DFT results

- Ge2Te3 (P-31m, no. 162), (10-12) facet: r²SCAN E_surf 0.13 J/m²
- Cu5Te4 (P4mm, no. 99), start: r²SCAN: G0W0@r²SCAN inelastic lifetime τ of 2 eV electrons in the G0W0 approximation 13.3 fs, electron λ_inel (2 eV, G₀W₀) 9.9 nm, inelastic lifetime τ of 2 eV holes in the G0W0 approximation 4.7 fs, hole λ_inel (2 eV, G₀W₀) 0.7 nm, electron λ_inel (5 eV, G₀W₀) 1.6 nm
- In3Ga2Al5Sb8As2 (P1, no. 1): r²SCAN net magnetization 0.00 μ_B/atom
- FeIrSb5Te (C2/m, no. 12), (010) facet, no spin: r²SCAN (remark: may be polar) E_surf 0.89 J/m²
- NbSI2 (P1, no. 1): r²SCAN+D4 net magnetization 0.00 μ_B/atom
- Ti3MoC4 (R-3m), spin-orbit: if heavy: phonons alone in r²SCAN, at 300 K ρ_ph(300 K) 50.29 μΩ·cm, r2SCAN electron mean free path at 300 K, including any spin-orbit correction 12.7 nm
- cubic perovskite BaRuO3 (Pm-3m), double counting: following, bands: r2scan, kelvin: 600: r²SCAN+DMFT at 600 K, paramagnetic, with an assumed rate for phonons DMFT resistivity at 600 K 154 μΩ·cm
- CsSbSe4 (P-1, no. 2), start: r²SCAN: G0W0@r²SCAN minimum direct G0W0 band gap (r2SCAN starting point) 2.27 eV, E_g,dir − E_g (G0W0 on r2SCAN) 0.23 eV
- Fe3Ga2Al6 (P-1): r²SCAN ΔH_f -0.20 eV atom⁻¹
- Zr2NiAs2 (P63/mmc): r²SCAN mass density 7.42 g/cm3, energy relative to the most stable decomposition products -34 meV per atom, cohesive energy per atom 5.49 eV atom⁻¹, DOS at E_F 0.16 per eV per atom
- FeZrTe (F-43m, no. 216): HSEsol ΔH_f -0.35 eV atom⁻¹
- NaHg6Zn (I-42m): r²SCAN+rVV10 ratio of the second-largest to the largest principal plasma energy 1, flat-surface absorptance averaged over the solar spectrum 27 %, T_vis (daylight, 10 nm thick film) 23 %, localized surface plasmon resonance quality factor −ε_1/ε_2 at 633 nm 0.77, reflectance at 633 nm 70 %, reflectance contrast between polarisations at 633 nm 3 points
- ordered Ti5Ge0.5Si2.5 (I422, no. 97): r²SCAN volume 15.3 Å³/atom
- Sc3Se2S2 (C2/m, no. 12), start: PBEsol: G0W0@PBEsol excited-electron lifetime at 2 eV from one-shot GW on top of PBEsol 1.9 fs, PBEsol+G₀W₀ inelastic mean free path (IMFP) of 2 eV electrons 0.3 nm, hole lifetime at 2 eV (G0W0 on PBEsol) 17.9 fs, inelastic mean free path λ_h for holes at 2 eV from one-shot GW with a PBEsol starting point 5.6 nm, PBEsol+G₀W₀ inelastic mean free path (IMFP) of 5 eV electrons 0.9 nm
- NaPbLaSn(P2S6)2 (P1, no. 1): r²SCAN net magnetization 0.00 μ_B/atom
- Ta2V4O9 (Pbcn, no. 60): r²SCAN+U with independent particles and r²SCAN+U's gap spread of the absorption onset energy E_onset between polarisations 0.03 eV, independent-particle electronic dielectric constant 6.18, absorption coefficient at 589 nm 13.10 per μm, photovoltaic efficiency limit for an absorber thickness of 50 nm 19.3 %